We ran PBEsol on the band of the N-H stretch of hydrogen-bonded NH bonded to two Si (2 modes per cell) at the reacting site after the step N-H* + SiMe2(NMe2)2 → N-SiMe(NMe2)2* + CH4 on β-Si3N4(0001) with 6.0 NH2 and 6.0 NH per nm² (1.5 nm² cell) (remark: such values missed their lab check in r2SCAN+rVV10; the product may have lower forms) and found that its harmonic wavenumber (intensity-weighted mean) is 3111 cm-1.
We ran r²SCAN+rVV10 on a vacant O site at the 180° domain wall lying in the (010) plane of the polar o-phase (Pca2₁) of ZrO2 (with the tetragonal pattern reversed and the polar layers in register, which is locally Pbca, charge 0, defect at (0.25, 0.25, 0.25) of the non-polar parent's cell, 4-fold O site, one defect per 54 Å² of wall) (remark: not checked against measurements) and found that its binding energy to the wall (positive if they attract) is 0.017 eV and its size of its energy difference between the two domains is 0.001 eV.
We ran r²SCAN ΔSCF on Pd on Si's site in diamond cubic Si (Fd-3m) (charge 0, atom: Si with 3 Si at 2.36 to 2.38 Å and 1 Pd at 2.37 Å, 2.4 Å from the defect) (remark: such values missed their lab check; the ground state's spin is unsure; one k-point can split like atoms by about 0.3 eV; the frozen core may make Si's shifts 10 to 20% too large) and found that its initial-state part of the Si 2p shift (relative to the perfect crystal) is 0.38 eV.
We ran PBE0-D3(BJ)/SMD//B3LYP-D4 with no outer waters on the aqueous conversion of [La(C2H4NO2)(H2O)8]²⁺ (tricapped trigonal prismatic, singlet, ligand bound by 1 carboxyl O) to [La(C2H4NO2)(H2O)6]²⁺ (dodecahedral, singlet, ligand bound by 1 amine N and 1 carboxyl O) (balanced by liquid water; ligand, in any protonation state: glycinate) (remark: not checked against measurements) and found that its standard Gibbs energy change at 25 °C is -10.4 kJ/mol.
We ran ωB97M-V/C-PCM//B3LYP-D4 on the aqueous cleavage of the Si-O bond of Si(OH)3-OCH3 (a cluster model of deposited SiO2) by OH⁻ (3 further explicit waters, etchant at 1 mol/L, associative path) (remark: this method missed its lab check) and found that its Gibbs energy barrier at 25 °C (largest rise from the reactants or any minimum reached first) is 46.2 kJ/mol and its log10 of the Eyring rate per bond in s⁻¹ (25 °C, 1 mol/L of etchant) is 4.7.
We ran HSE06 (relaxed in HSE06) on O at an interstitial site in a-InGaZnO4 (at a site where it rests at charge 0 as a peroxide ion, with O bonded to Ga at 1.88 Å, Zn at 1.98 Å, and O bonded to Zn at 2.02 Å, In at 2.45 Å) (remark: a learned potential made the glass; not checked against measurements, and a related check on crystals missed; one site in one model; includes a lasting rearrangement of the glass) and found that its effective correlation energy U is -0.53 eV.
When the gas-phase ion-pair dissociation e⁻ + CHFBrI → CHFBr⁺ + I⁻ + e⁻ is calculated with r²SCAN-D4//ωB97X-D3(BJ) (remark: not checked against measurements), the thermochemical threshold energy at 0 K is 7.36 eV.
We ran transition-state theory on optB88-vdW//r²SCAN+rVV10 on the reaction [C5H7O2]* + Ta(NMe2)5 → NMe2* + [C5H7O2]Ta(NMe2)4* (Ta(NMe2)5 = pentakis(dimethylamido)tantalum) at a full inhibitor layer of acetylacetone (enol) (bound by Hacac → C5H7O2* + ½ H2; 2.7 per nm²) on bare W(110) surface (1.48 nm² cell, gas at 10 Pa) (remark: not checked against measurements; from a constrained structure, not a true saddle; with estimated vibrations) and found that its log10 of the rate constant of the reaction from the adsorbed state in s⁻¹ (250 °C) is -43.2.
When antipolar orthorhombic (Pbca) ZrO2 with La on 12.5% of the cation sites and compensating vacancies on 3.12% of the O sites (stress-free, one quasi-random Zr28La4O62 cell) is calculated with HSE06 on r²SCAN+rVV10 geometries (remark: not checked against measurements), the calculated band gap (counting any defect levels) is 5.2 eV.
We ran rev-vdW-DF2//r²SCAN+rVV10 on tetrakis(dimethylamido)hafnium adsorbed on a full inhibitor layer of ethanol (bound by EtOH + OH* → C2H5O* + H2O; 4.1 per nm²), less one molecule per cell, on a-TiO2 with a surface OH coverage of 4.1 per nm² (1.46 nm² cell) (remark: not checked against measurements; one patch of a glass that a learned potential made) and found that its molecular adsorption energy (negative if bound) is -1.35 eV.
We ran rev-vdW-DF2 on Mo(CH2CHCH2)Cp adsorbed on Mo(110) and found that its net Bader charge on the adsorbate is -1.06 e, its work function change on adsorption (one adsorbate per 1.12 nm²) is -1.07 eV and its highest harmonic wavenumber of the adsorbate is 3141 cm-1.
When gaseous Co(C2H4) (name: (ethylene)cobalt) is calculated with ωB97M-V//ωB97X-D3(BJ) (remark: a ground state's spin is unsure; spin-contaminated), the Co 4s share of the orbital emptied by vertical ionization is 72 %, the Co 3d share of the orbital emptied by vertical ionization is 19 %, the share of the orbital emptied by vertical ionization that lies outside the free atoms' occupied shells is 5 % and the root-mean-square radius of the orbital emptied by vertical ionization is 1.7 Å.
We ran HSE06 on a Si dangling bond (backed by three N) with added H near the interface of SiO2 on Si3N4 (model 2) (2.4 Å into the amorphous Si3N4 from interface 2) (remark: one site in one model; a lower structure may be missing; not checked against measurements) and found that its passivation reaction energy (negative if exothermic) exchanging atoms with H2 molecules (Fermi level at mid-gap of amorphous Si3N4) is -1.81 eV.
We ran DLPNO-CCSD(T)/CBS//B3LYP-D4 plus ωB97M-V/SMD solvation on aqueous Si-C hydrolysis of low-k OSG (cluster model Si(OH)3-CH3) (3 further explicit waters, in pure water, associative path) (remark: this method missed its lab check; in ωB97M-V/SMD it lies below a neighboring minimum, so is no barrier from that side) and found that its Gibbs energy of the first transition state relative to the separated reactants (Si-O forms and 2 H transfers, 25 °C) is 121.6 kJ/mol.
We ran B2GP-PLYP-D3(BJ)//ωB97X-D3(BJ) on the gas-phase ion-pair formation e⁻ + HfCp2(OH) → HfCp2⁺ + OH⁻ + e⁻ (remark: not checked against measurements) and found that its thermochemical threshold energy at 0 K is 9.11 eV.
We ran r²SCAN+rVV10 on SiH2Cl2 adsorbate on the clean (110) face of rutile-structured SnO2 (coverage 0.78 per nm², intact) (remark: at best metastable, as a reacted form is lower in r2SCAN+rVV10) and found that its deformation energy of the surface is 0.08 eV, its deformation energy of the adsorbate is 0.06 eV, its interaction energy of the deformed adsorbate and surface is -1.29 eV, its nonlocal dispersion term of the adsorption energy is -0.40 eV, its zero-point energy change on adsorption is 0.02 eV and its highest harmonic wavenumber of the adsorbate is 2356 cm-1.